Within r2SCAN, Eu3Gd(PO4)4 [Cm] is found to have a m*h,b of 26 mₑ and a mh* at 3° from [101] of 26 mₑ.
K2Mg3O4 [C2/c] was studied in r2SCAN, where its m*h,b equals 2.6 mₑ, its mh at 3° to [001] equals 9.8 mₑ and its effective mass of holes at 3° to the bc-plane normal equals 39 mₑ.